Simulation summary

## Zn8S5Se2Te (space group P3m1)
Stillinger-Weber (force field) results
C44: 28.02 GPa
Poisson's ratio νH in the Hill approximation: 0.341
speed of sound (longitudinal, polycrystalline): 5.556 km s⁻¹
polycrystalline transverse sound velocity: 2.727 km s⁻¹
elastic-constant Debye temperature TD: 326.1 K